First-principles data

the Si adatom on MnP-structured RhSi(101) with mixed Rh–Si termination (surface atoms displaced to the lowest-energy structure found in the as-cut cell) was studied in RPBE (remark: not checked against measurements), where its effective formation energy at 300 °C relative to the stoichiometric bulk crystal equals 0.91 eV.
Within harmonic transition-state theory on rev-vdW-DF2, the dissociation step CH3NCH(a) → CH3N(a) + CH(a) on the Si-terminated CoSi2(111) slab with extra Si preadsorbed at an areal density of 13.5 nm⁻² (slab area 1.12 × 10⁻¹⁴ cm² per cell) (remark: this method missed its lab check on clean surfaces' barriers; the surface itself rearranges) is found to have a log10(k_1/s⁻¹), forward step, T = 200 °C of 0.3, a log10(k_1/s⁻¹), forward step, T = 300 °C of 2.5, a log10(k_1/s⁻¹), forward step, T = 400 °C of 4.1 and a log10(k_rev/s⁻¹) at 300 °C, per site at unit coverages of -4.7.
The reaction GeH3C4H9(g) → GeH2C4H9* + H* (dissociative adsorption) at the two atoms of one dimer (bare Si and bare Si) on clean Si(001)-(2×1) surface (slab model with a 2.36 nm² lateral cell) was studied in r2SCAN+rVV10, where its transition-state interatomic distance of the Ge–Si bond made in the reaction equals 3.03 Å, its transition-state interatomic distance of the H–Si bond made in the reaction equals 1.59 Å, its TS bond length of the Ge–H bond that is cleaved equals 1.82 Å and its lower bound on the imaginary mode frequency at the first-order saddle point equals 106 cm⁻¹.
A Ta_i center in AlAs (atoms exchanged with reservoirs of the pure elements) was studied in r2SCAN with HSE06 band edges (remark: a lower state may be missing; not checked against measurements), where its defect formation energy E^f for a mid-gap Fermi level equals 3.54 eV and its lowest-formation-energy charge state at midgap equals 2 e.
An O atom (bonded to 1 Si at 1.62 Å and 1 Hf at 1.98 Å with an angle of 139°; bonded to the added Hf; 2.4 Å into the amorphous SiO2 from the interface) at interstitial Hf (charge 0; 1.1 Å into the amorphous SiO2 from the interface) in a stack of interface model of monoclinic HfO2(001) on a-SiO2 was studied in r2SCAN ΔSCF on HSE06 geometries (remark: atoms' shifts narrowly missed their lab check; one small model of the interface; includes a wider rearrangement of the stack; atoms move off their sites; includes this model's interface dipole), where its O 1s core-level shift relative to the mean binding energy inside the defect-free monoclinic HfO2 equals 0.12 eV.
An In atom (bonded to 5 O at 2.04 to 2.38 Å) in low-density amorphous InGaZnO4 (4.75 g/cm³) (non-defective cell, melt-quench realization 2) was studied in LAK on r2SCAN geometries (remark: such values missed their lab check, which had only other elements; a learned potential made the glass), where its quadrupole coupling constant C_Q of ¹¹⁵In equals -188 MHz.
electron-impact dissociative attachment of SnCl2 gas forming SnCl and Cl⁻ was studied in B2GP-PLYP-D3(BJ)//ωB97X-D3(BJ) (remark: not checked against measurements), where its thermochemical threshold E_th(0 K) equals 0.40 eV.
Within transition-state theory on HSE06-D3(BJ)//r2SCAN+rVV10, the reaction SiH3CH3(g) → SiH2CH3* + H* (dissociative adsorption; SiH2CH3 goes to the Ge atom and H to the Si atom) at the two atoms of one dimer (bare Si and bare Ge) on clean Si(001)-(2×1) surface (slab model with a 2.36 nm² lateral cell) (remark: r2SCAN+rVV10 missed its lab check on barriers) is found to have a log10 of the reaction rate per free site in s⁻¹ from the gas at 1 Torr and 400 °C of 3.4, a log10 of the reaction rate per free site in s⁻¹ from the gas at 1 Torr and 600 °C of 3.1, a log10 of the reaction rate per free site in s⁻¹ from the gas at 1 Torr and 800 °C of 3.0, a log10 of the reaction rate per free site in s⁻¹ from the gas at 1 Torr and 1000 °C of 2.9, a log10 of the surface reaction rate constant in s⁻¹, starting from the adsorbed state, at 400 °C of 8.8 and a log10 of the surface reaction rate constant in s⁻¹, starting from the adsorbed state, at 600 °C of 9.6.